First-principles data

[PBEsol] FeRu₃ in C2/m (remark: not the ground state): ΔHf = 0.1 eV/atom
[RPA@r²SCAN] VGa in Cmmm: ΔHf = -0.3 eV/atom
[optB88-vdW] Sr₃AlO₄F in I4/mcm (remark: doubtful: it includes the strain energy of another functional's geometry): ΔHf = -3.4 eV/atom
[optPBE-vdW] ZrSiO4 in P63mc: ΔHf = -3.1 eV/atom; vs experiment: ZrSiO4 (zircon, I41/amd): formation enthalpy -2033.4 kJ/mol (298 K)
[SCAN+rVV10] Hg₄SnPb₃S₄ in P3m1: ΔHf = -0.3 eV/atom
[OFR2] La₂AuZnSi₂ in P6̄m2 (remark: doubtful: it includes the strain energy of another functional's geometry): ΔHf = -0.8 eV/atom
[LDA] In₂Al₂AsSb₃ in P3m1: ΔHf = -0.2 eV/atom
[r²SCAN+D3(BJ)-ATM] SrTaP2O8 in C2/m: ΔHf = -2.8 eV/atom
[PBEsol+SOC] YRhPtZn in F-43m (remark: doubtful: it includes the strain energy of another functional's geometry): ΔHf = -0.7 eV/atom
[PBEsol] ScPt₂Ga in I4/mmm: ΔHf = -1.0 eV/atom
[PET-OMat-S (machine-learned potential)] BAlNAs in R3m: ΔHf = -0.2 eV/atom
[vdW-DF3-opt1] LiTaF₆ in Fm3̄m: ΔHf = -3.4 eV/atom
[r²SCAN] Y3AgO6 in P2/m: ΔHf = -2.9 eV/atom
[WC] CaSnSSe in Pmm2 (remark: doubtful): ΔHf = -1.4 eV/atom
[r²SCAN] Ta₂W₄Nb in R3̄m: ΔHf = -0.1 eV/atom
[BLYP] Sr₂ScLaIr in P4/mmm: ΔHf = -0.1 eV/atom